Computed values

When ZnInGaSe<sub>3</sub>S (#1) is calculated with r2SCAN+rVV10, the elastic constant (C24) is 3.0 GPa, the elastic constant (C25) is 0.1 GPa, the elastic constant (C26) is -1.0 GPa, the elastic constant (C34) is 2.5 GPa, the elastic constant (C35) is 2.6 GPa and the elastic constant (C36) is 0.0 GPa.